First-principles data

Compound & Space group & System & Method & Result \\
\hline
SnMoPtSe6 & Cm & - & vdW-DF2 & DOS near EF (about ±0.4 eV) 0.484 states/eV per atom \\
GeSiC3 & Cm & neutral C vacancy defect (VC) (next to 3 C), calculated in a cell of 50 atoms & GGA-PBEsol & DOS near EF (about ±0.4 eV) 0.180 states/eV per atom \\
CaCu2AlS4 & I-42m & Ge substituting for Al (GeAl), 1 out of 4 & r2SCAN meta-GGA & DOS near EF (about ±0.4 eV) 0.349 states/eV per atom \\
awaruite (Ni3Fe) & - & Mo substituting for Fe (MoFe), 25% Mo doping & HSE06 hybrid DFT & DOS near EF (about ±0.4 eV) 0.202 states/eV per atom; spin polarisation near the Fermi level 13.18 %; net spin magnetic moment per cell 22.43 Bohr magnetons; largest atomic spin magnetic moment 3.551 Bohr magnetons \\
Sn5Ge4Si & Cm & neutral Si-on-Sn antisite (site 4 of 5), 30-atom cell & MS1 & DOS near EF (about ±0.4 eV) 0.062 states/eV per atom \\
WMoCu2Al8 & P312 & neutral Cu vacancy defect (VCu) (next to 9 Al and 3 Mo), calculated in a cell of 36 atoms & HSE12s+SOC & DOS near EF (about ±0.4 eV) 0.431 states/eV per atom \\
HfTiInN & P-3m1 & neutral Ti on the In site (TiIn), calculated in a cell of 32 atoms & GGA-PBEsol & DOS near EF (about ±0.4 eV) 0.530 states/eV per atom \\
TaRhCu4 & F-43m & Pd substituting for Cu, 6.25% Pd & GGA-PBEsol & DOS near EF (about ±0.4 eV) 0.462 states/eV per atom \\